{"compound": "rhombohedral Sb", "system": "(11-20) in-plane biaxial strain of +1%", "method": "LDA", "lowest zone-centre optic mode frequency (negative when imaginary) [cm⁻¹]": 101.3}
{"compound": "BeZn3S4", "space_group": "I-42m", "method": "HSE06", "lowest zone-centre optic mode frequency (negative when imaginary) [cm⁻¹]": 104.9}
{"compound": "BeCdSe2", "space_group": "Cm", "system": "at 1 GPa", "method": "r2SCAN", "lowest zone-centre optic mode frequency (negative when imaginary) [cm⁻¹]": 38.32, "⟨ε∞⟩": 6.159, "orientationally averaged refractive index in the long-wavelength limit": 2.482}
{"compound": "Mg-Y-Au-Cd compound MgYAu2Cd2", "space_group": "P-3m1", "method": "PBEsol", "lowest zone-centre optic mode frequency (negative when imaginary) [cm⁻¹]": 51.25}
{"compound": "Cu-Pt compound CuPt", "space_group": "R-3m", "method": "r2SCAN", "lowest zone-centre optic mode frequency (negative when imaginary) [cm⁻¹]": 48.98}
{"compound": "BiIn2SbTe6", "space_group": "Pm", "system": "(001) in-plane biaxial strain of -3%", "method": "r²SCAN+D3(BJ)", "lowest zone-centre optic mode frequency (negative when imaginary) [cm⁻¹]": 33.50}
{"compound": "TlHHfF6", "space_group": "P1", "method": "PBEsol", "lowest zone-centre optic mode frequency (negative when imaginary) [cm⁻¹]": 25.98}
{"compound": "Zr3V2NbN6", "space_group": "P3m1", "method": "PBEsol", "lowest zone-centre optic mode frequency (negative when imaginary) [cm⁻¹]": 99.37}
{"compound": "K2GaBiO4", "space_group": "P2/m", "method": "HSE06", "remark": "doubtful: two programs disagree under PBEsol", "lowest zone-centre optic mode frequency (negative when imaginary) [cm⁻¹]": -111.4}
{"compound": "Ba2Sr2As2O", "space_group": "I4/mmm", "method": "PBEsol", "lowest zone-centre optic mode frequency (negative when imaginary) [cm⁻¹]": 56.19}
{"compound": "Ti-Mo compound TiMo4", "space_group": "R-3m", "method": "HSE06", "lowest zone-centre optic mode frequency (negative when imaginary) [cm⁻¹]": 213.2}
{"compound": "LiHSe", "space_group": "Ama2", "method": "r²SCAN+D4", "lowest zone-centre optic mode frequency (negative when imaginary) [cm⁻¹]": 80.81, "⟨ε∞⟩": 3.291, "orientationally averaged refractive index in the long-wavelength limit": 1.814}
{"compound": "PoGa2S4", "space_group": "I4/m", "system": "+3.6% biaxial strain in the (001) plane, other dimensions held", "method": "PBEsol", "lowest zone-centre optic mode frequency (negative when imaginary) [cm⁻¹]": 90.26, "⟨ε∞⟩": 7.233, "orientationally averaged refractive index in the long-wavelength limit": 2.689, "ne − no": -0.391}
{"compound": "magnesium lutetium iridium oxide MgLu2IrO6", "space_group": "R-3", "method": "r2SCAN", "remark": "doubtful: the run may have ended in a false, metastable or unconverged electronic or spin state", "lowest zone-centre optic mode frequency (negative when imaginary) [cm⁻¹]": -665.8}
{"compound": "wurtzite MgSe", "space_group": "P63mc", "method": "r2SCAN", "lowest zone-centre optic mode frequency (negative when imaginary) [cm⁻¹]": 60.67, "lattice thermal conductivity at room temperature, averaged over x, y and z [W/m·K]": 25.16, "κL perpendicular to c at room temperature [W/m·K]": 23.94, "lattice thermal conductivity κL along c at room temperature [W/m·K]": 27.61, "orientation-averaged phonon thermal conductivity at room temperature for isotopically pure material [W/m·K]": 27.84}
{"compound": "BaRu2S4O2", "space_group": "C2", "system": "same cell size and shape as CaRu2S4O2", "method": "MACE-MPA-0 (machine-learned potential)", "lowest zone-centre optic mode frequency (negative when imaginary) [cm⁻¹]": -41.86}
{"compound": "Ga3AlBP5", "space_group": "R3m", "method": "GFN1-xTB (tight binding)", "lowest zone-centre optic mode frequency (negative when imaginary) [cm⁻¹]": 55.67}
{"compound": "AgInSe2", "space_group": "R-3m", "system": "-1.5% biaxial strain in the (11-20) plane", "method": "PBEsol", "lowest zone-centre optic mode frequency (negative when imaginary) [cm⁻¹]": 55.10}
{"compound": "barium zirconium tin nitride Ba2ZrSnN4", "space_group": "I-4", "method": "PBEsol", "lowest zone-centre optic mode frequency (negative when imaginary) [cm⁻¹]": 97.38, "⟨ε∞⟩": 6.644, "orientationally averaged refractive index in the long-wavelength limit": 2.578, "ne − no": -0.174}
{"compound": "ZrTiGe2O8", "space_group": "Immm", "system": "at 10 GPa", "method": "PET-OMat-S (machine-learned potential)", "lowest zone-centre optic mode frequency (negative when imaginary) [cm⁻¹]": -46.18}
{"compound": "cesium sodium mercury fluoride CsNaHgF6", "space_group": "P3m1", "method": "HSE06", "lowest zone-centre optic mode frequency (negative when imaginary) [cm⁻¹]": -586.6}
{"compound": "1T-PtS2", "space_group": "P-3m1", "method": "HSE06+D3", "lowest zone-centre optic mode frequency (negative when imaginary) [cm⁻¹]": 327.9}
{"compound": "stannite Cu2ZnGeSe4", "space_group": "I-42m", "system": "-2.4% uniaxial strain along [100]", "method": "PBEsol", "lowest zone-centre optic mode frequency (negative when imaginary) [cm⁻¹]": 58.52}
{"compound": "RbLiBr2", "space_group": "Immm", "system": "at 3 GPa", "method": "PBEsol", "lowest zone-centre optic mode frequency (negative when imaginary) [cm⁻¹]": 42.61, "⟨ε∞⟩": 3.029, "orientationally averaged refractive index in the long-wavelength limit": 1.740}
{"compound": "AlAsO4", "space_group": "F-43m", "method": "PBEsol", "lowest zone-centre optic mode frequency (negative when imaginary) [cm⁻¹]": -112.6, "⟨ε∞⟩": 2.130, "orientationally averaged refractive index in the long-wavelength limit": 1.460, "ne − no": 0.000, "measured": "AlAsO4 (trigonal, P3121): refractive index = 1.596 (at 589.6 nm)"}
{"compound": "rock-salt ZrC", "space_group": "Fm-3m", "system": "+3% biaxial strain in the (110) plane", "method": "LDA", "lowest zone-centre optic mode frequency (negative when imaginary) [cm⁻¹]": 369.5}
{"compound": "magnesium carbide MgC2", "space_group": "P42/mnm", "system": "(001) in-plane biaxial strain of -0.5%", "method": "r2SCAN", "lowest zone-centre optic mode frequency (negative when imaginary) [cm⁻¹]": -112.5, "⟨ε∞⟩": 3.921, "orientationally averaged refractive index in the long-wavelength limit": 1.980, "ne − no": -0.158}
{"compound": "cesium yttrium cadmium iodide CsYCdI6", "space_group": "P312", "method": "LDA", "lowest zone-centre optic mode frequency (negative when imaginary) [cm⁻¹]": 17.39}
{"compound": "C3S2", "space_group": "Cmce", "system": "at 1 GPa", "method": "HSE06+D3", "lowest zone-centre optic mode frequency (negative when imaginary) [cm⁻¹]": 25.02}
{"compound": "Ti-Ni-Co compound TiNiCo4", "space_group": "F-43m", "method": "r2SCAN", "remark": "doubtful", "lowest zone-centre optic mode frequency (negative when imaginary) [cm⁻¹]": 16.35}
{"compound": "yttrium oxide YO2", "space_group": "P-1", "method": "PBEsol", "lowest zone-centre optic mode frequency (negative when imaginary) [cm⁻¹]": 66.21}
{"compound": "Cd6ZnS7", "space_group": "R3m", "method": "PBEsol", "lowest zone-centre optic mode frequency (negative when imaginary) [cm⁻¹]": 23.24}